compound & case & method & result \\
\hline
the reactant complex of the gas-phase protolysis WCl5 + HCOOH → W(HCOO)Cl4 + HCl & doublet & ωB97X-D3(BJ) & H–Cl separation for the bond created by the reaction 2.00 Å; Mayer bond order of the H–Cl bond formed in the reaction 0.18 \\
activated complex in the gas-phase protolytic reaction between NbCl$_5$ and N$_2$H$_4$ that yields Nb(NH$_2$NH)Cl$_4$ and HCl & singlet path, step 1 of 2 & ωB97X-D3(BJ) & H–Cl separation for the bond created by the reaction 2.00 Å; Mayer bond order of the H–Cl bond formed in the reaction 0.24 \\
the transition state of the gas-phase reaction SiCl3(CH2CH2CH3) + Si(OOH)(OSiH3)3 → Si(OSiH3)3(OOSiCl2(CH2CH2CH3)) + HCl & singlet path; second reactant: a molecular model of a hydroperoxide; surface modeled: silica & ωB97X-D3(BJ) & incipient H–Cl bond distance 1.77 Å; BO_Mayer(H–Cl) of the forming bond 0.31 \\
reactant complex (RC) for ScCl$_3$ + HN(CH$_3$)$_2$ → Sc(N(CH$_3$)$_2$)Cl$_2$ + HCl (protolysis, gas phase) & singlet & ωB97X-D3(BJ) & H–Cl separation for the bond created by the reaction 3.45 Å; Mayer bond order of the H–Cl bond formed in the reaction 0.00 \\